Simulation summary

- hexagonal LaPd<sub>2</sub>Ga<sub>3</sub> (P6/mmm), gap: HSE06, wavelength: 193, period: 100, width: 30, height: 150: Meep, on PBEsol wire-grid extinction ratio at 193 nm 18.7 dB, wire-grid transmittance at 193 nm 31 %
- trigonal La<sub>3</sub>Te<sub>2</sub>S (P-3m1): Meep, on r2SCAN+rVV10 wire-grid extinction ratio at 193 nm 25.8 dB, wire-grid transmittance at 193 nm 28 %
- monoclinic NaCr<sub>3</sub>O<sub>8</sub> (C2/m): Meep, on r2SCAN+U with the gap of HSE06 wire-grid extinction ratio at 193 nm 25.1 dB, wire-grid transmittance at 193 nm 30 %
- rhombohedral Bi<sub>4</sub>InSe<sub>7</sub> (R-3m): Meep, on r2SCAN+rVV10 with the gap of HSE06 wire-grid extinction ratio at 193 nm 6.9 dB, wire-grid transmittance at 193 nm 22 %
- monoclinic Ni<sub>2</sub>Pd<sub>3</sub> (C2/c): Meep, on r2SCAN wire-grid extinction ratio at 193 nm 8.5 dB, wire-grid transmittance at 193 nm 22 %
- rhombohedral MgZr<sub>2</sub> (R-3m): Meep, on r2SCAN wire-grid extinction ratio at 193 nm 10.6 dB, wire-grid transmittance at 193 nm 26 %
- Sb2TeI (R-3m), gap: own, wavelength: 193, period: 100, width: 30, height: 150: Meep, on r2SCAN+rVV10 wire-grid extinction ratio at 193 nm 6.9 dB, wire-grid transmittance at 193 nm 20 %
- rhombohedral InAs<sub>2</sub>Te<sub>4</sub> (R-3m): Meep, on r2SCAN+rVV10 wire-grid extinction ratio at 193 nm 11.5 dB, wire-grid transmittance at 193 nm 23 %
- pyrophanite (manganese(II) titanate): Meep, on r2SCAN+U with the gap of HSE06 wire-grid extinction ratio at 193 nm 34.7 dB, wire-grid transmittance at 193 nm 26 %
- As (P63/mmc): Meep, on r2SCAN+D4 with the gap of HSE06 wire-grid extinction ratio at 193 nm 24.9 dB, wire-grid transmittance at 193 nm 31 %
- Zr3Ni3Sb4 (I-43d): Meep, on r2SCAN+rVV10 with the gap of HSE06 wire-grid extinction ratio at 193 nm 22.0 dB, wire-grid transmittance at 193 nm 32 %
- Sr2SnO4 (Pbam): Meep, on r2SCAN with the gap of HSE06 wire-grid extinction ratio at 193 nm 9.3 dB, wire-grid transmittance at 193 nm 57 %
- tetragonal strontium nickel molybdate (I4/m): Meep, on r2SCAN+U with the gap of HSE06 wire-grid extinction ratio at 193 nm 5.1 dB, wire-grid transmittance at 193 nm 26 %
- crednerite CuMnO<sub>2</sub>, gap: G0W0, wavelength: 193, period: 100, width: 30, height: 150: Meep, on r2SCAN+U with the gap of VASP's G0W0 from r2SCAN wire-grid extinction ratio at 193 nm 21.8 dB, wire-grid transmittance at 193 nm 27 %
- monoclinic Ba<sub>2</sub>UAs<sub>3</sub> (C2/m): Meep, on r2SCAN with the gap of HSE06 wire-grid extinction ratio at 193 nm 26.7 dB, wire-grid transmittance at 193 nm 28 %
- tetragonal Sc<sub>4</sub>Ag<sub>3</sub>Zn (P4/mmm), gap: HSE06, wavelength: 193, period: 100, width: 30, height: 150: Meep, on PBEsol wire-grid extinction ratio at 193 nm 21.1 dB, wire-grid transmittance at 193 nm 33 %
- tetragonal Mo<sub>3</sub>Si<sub>4</sub> (I4/mmm): Meep, on r2SCAN wire-grid extinction ratio at 193 nm 27.0 dB, wire-grid transmittance at 193 nm 39 %
- Y2Mn2Ni15 (R-3m): Meep, on r2SCAN wire-grid extinction ratio at 193 nm 10.3 dB, wire-grid transmittance at 193 nm 26 %
- spinel Sn3N4 (Fd-3m): Meep, on r2SCAN+rVV10 with the gap of HSE06 wire-grid extinction ratio at 193 nm 45.4 dB, wire-grid transmittance at 193 nm 16 %
- cubic PbMn<sub>7</sub>O<sub>12</sub>: Meep, on r2SCAN wire-grid extinction ratio at 193 nm 29.8 dB, wire-grid transmittance at 193 nm 28 %
- orthorhombic TbAl<sub>4</sub> (Imma): Meep, on r2SCAN wire-grid extinction ratio at 193 nm 9.6 dB, wire-grid transmittance at 193 nm 29 %
- In7Te (Fm-3m): Meep, on r2SCAN wire-grid extinction ratio at 193 nm 1.0 dB, wire-grid transmittance at 193 nm 31 %
- hexagonal LaMg<sub>4</sub>Cu (P-62m): Meep, on r2SCAN wire-grid extinction ratio at 193 nm 1.8 dB, wire-grid transmittance at 193 nm 24 %
- tetragonal CuAlGeS<sub>4</sub> (I-4): Meep, on r2SCAN with the gap of HSE06 wire-grid extinction ratio at 193 nm 37.2 dB, wire-grid transmittance at 193 nm 23 %
- orthorhombic LaIrIn<sub>2</sub> (Cmcm), gap: HSE06, wavelength: 193, period: 100, width: 30, height: 150: Meep, on PBEsol wire-grid extinction ratio at 193 nm 16.4 dB, wire-grid transmittance at 193 nm 29 %
- Mg2Si (Fm-3m): Meep, on r2SCAN with the gap of HSE06 wire-grid extinction ratio at 193 nm 6.5 dB, wire-grid transmittance at 193 nm 27 %
- tetragonal NdCd<sub>12</sub> (I4/mmm): Meep, on r2SCAN wire-grid extinction ratio at 193 nm -1.1 dB, wire-grid transmittance at 193 nm 26 %
- rhombohedral CoRuF<sub>6</sub> (R-3): Meep, on r2SCAN with the gap of HSE06 wire-grid extinction ratio at 193 nm 16.5 dB, wire-grid transmittance at 193 nm 35 %
- hexagonal ScFe<sub>3</sub>Si<sub>2</sub> (P6/mmm): Meep, on r2SCAN wire-grid extinction ratio at 193 nm 23.8 dB, wire-grid transmittance at 193 nm 30 %
- trigonal GeAs<sub>4</sub>S<sub>7</sub> (P-3m1): Meep, on r2SCAN with the gap of HSE06 wire-grid extinction ratio at 193 nm 9.8 dB, wire-grid transmittance at 193 nm 26 %
- triclinic Fe<sub>13</sub>Ti<sub>7</sub>O<sub>30</sub> (P1): Meep, on r2SCAN+U with the gap of HSE06 wire-grid extinction ratio at 193 nm 35.9 dB, wire-grid transmittance at 193 nm 29 %
- cubic La<sub>6</sub>FePb<sub>2</sub> (Fm-3m): Meep, on r2SCAN wire-grid extinction ratio at 193 nm 6.0 dB, wire-grid transmittance at 193 nm 27 %